Calculations on interstitial-type O defect near the interface of an orthorhombic Hf0.5Zr0.5O2(100) layer on non-crystalline Al2O3 (depth of 4.1 Å in amorphous Al2O3 from interface 1, 3 Al neighbor(s) in charge state 0, 3 Al neighbor(s) in charge state -2) with HISS (remark: one site in one model; the defect moves or rebonds away from this site; the same calculation in HSE06 missed its lab check) yield a thermodynamic transition level (0/-2) with respect to the valence band maximum of orthorhombic Hf0.5Zr0.5O2 of 2.81 eV.
With r²SCAN on an unrelaxed geometry taken from a crystal, we obtain for gaseous Co(phen)(acac)2 (from the crystal with space group Pbcn, 4 formula units per primitive cell) an energy of the S = 1/2 state relative to the S = 3/2 state of 50 kJ mol⁻¹ and an energy of the S = 5/2 state relative to the S = 3/2 state of 175 kJ mol⁻¹.
Calculations on the wet-etch step in which HF2⁻(aq) cleaves the Si-Si bond of SiF3-SiF3 (cluster model of Si) (3 extra explicit H2O, [etchant] = 1 M, associative pathway) with PBE0-D3(BJ)/SMD//B3LYP-D4 (remark: this method missed its lab check; no saddle was found, so a constrained structure stands in for it) yield a ΔG of TS1 for Si-F bond formation at 25 °C with respect to the separate reactants of -6.7 kJ mol⁻¹.
Calculations on the etch step *HfCl + HCl(g) → *HfCl-Cl + H (on 1 O), where Cl is shared with Hf (HCl splitting its H-Cl bond; once the site has reacted with 1 HCl) on bare monoclinic HfO2(-111) (1.31 nm² cell) with HSE06-D3(BJ)//r²SCAN+rVV10 (remark: not checked against measurements; a higher saddle may lie on the way; a lower path may exist; the saddle covers only a later part of the step) yield a forward activation energy, relative to the initial state (IS) of 0.47 eV and an E_TS − E_separated reactants of -0.78 eV.